| formula | system | functional | nearest Ge–Ge distance between neighbouring molecules [Å] | minimum intermolecular Ge–H distance [Å] | nearest H–H distance between neighbouring molecules [Å] |
|---|---|---|---|---|---|
| crystalline GeH4 | molecular crystal, space group P212121, 4 formula units per primitive cell | rev-vdW-DF2 | 4.20 | 3.37 | 2.56 |